AgAu₂Zn₈ (Immm, orthorhombic) by r2SCAN => bulk elastic modulus 101 GPa